Computed values

At the DFT-r2SCAN level, one added water molecule (whole or as two hydroxyls) in amorphous InGaZnO4 (cooled at 3 K/ps) (at a site beside a void where it rests at charge 0 as two hydroxyls, with O bonded to In at 2.18 Å, In at 2.31 Å, Zn at 2.38 Å, and O bonded to Zn at 2.05 Å, In at 2.12 Å, In at 2.38 Å) (remark: a learned potential made the glass; not checked against measurements, and a related check on crystals missed; one site in one model) shows an energy as two hydroxyls less that as the whole molecule of -0.14 eV.